DFT results

Compound, Symmetry, System, Functional, Remark, Result
Hf₂CoCuGe₂, P3m1, -, PET-OMat-S (machine-learned potential), -, average volume per atom 15.9 Å^3/atom
Pt₂S₂SeTe, Cm, "neutral vacancy on the Se sublattice (site 1 of 2), periodic cell with 36 atoms", LDA, -, electronic DOS in a window of about ±0.4 eV centered on the Fermi energy 0.291 states/eV per atom
BaCoRhGe₂, I-4m2, "(100) surface, 8.1 Å thick layer", r2SCAN, -, surface formation energy 1.16 J/m2
inverse trirutile Cr2WO6, P42/mnm, "(100) surface, 9.1 Å film", r2SCAN, not the ground state, surface formation energy 1.47 J/m2